Calculated properties

r²SCAN run on ZnPt2Rh (I-4m2) finished: phonon-limited resistivity at 300 K = 63 μΩ cm
PBEsol run on MgPt6Sn (P4/mmm) finished: phonon-limited resistivity at 300 K = 26 μΩ cm
r²SCAN run on TiMoAu (P4/nmm), on the lattice of TiNbAu finished: phonon-limited resistivity at 300 K = 24 μΩ cm
PBEsol run on BaMgPtGe2 (I-4m2) finished: phonon-limited resistivity at 300 K = 30 μΩ cm
r²SCAN run on AlY2Si2 (Immm) finished: phonon-limited resistivity at 300 K = 26 μΩ cm
r²SCAN run on BaGe2 (I41/amd), on the lattice of BaSi2 finished: phonon-limited resistivity at 300 K = 81 μΩ cm
r²SCAN run on Ru4NbTi3 (Pmmm) finished: phonon-limited resistivity at 300 K = 14 μΩ cm
r²SCAN run on AlB2-type Ga2Ba finished: phonon-limited resistivity at 300 K = 83 μΩ cm
r²SCAN run on ZnY2Sb4 (P-4m2) finished: phonon-limited resistivity at 300 K = 25 μΩ cm
r²SCAN run on Y3PSe2 (P-3m1) finished: phonon-limited resistivity at 300 K = 25 μΩ cm
PBEsol run on NbTiCN (Pmma) finished: phonon-limited resistivity at 300 K = 29 μΩ cm
PBEsol run on CoTiSi (P-62m) finished: phonon-limited resistivity at 300 K = 98 μΩ cm